DFT results

At the hybrid DFT (HSE06) level, Ti2WAl3 (P-3m1) (remark: doubtful: it includes the strain energy of another functional's geometry) shows an energy of formation of -0.3 eV per atom.